DFT results

Within HISS, a Si dangling bond (backed by three C) with added H near the interface of SiO2 on 4H-SiC(1-100) (0.3 Å into the 4H-SiC from interface 1) (remark: one site in one model; shallow levels aren't counted; a lower structure may be missing) is found to have a charge state stable throughout the bandgap of 4H-SiC of 0.00 e.